HSE06 predicts that LaCdSi<sub>2</sub> [P-3m1] has a volume of 23 Å³ per atom.
HSE06 predicts that ZnGa<sub>2</sub>SiP<sub>4</sub> [I-42m] has a volume of 20 Å³ per atom.
PBEsol gives Ru2Ag [R32] a volume of 14 Å³ per atom.
N12 predicts that GaGe2Sb [I-42d] has a volume of 26 Å³ per atom.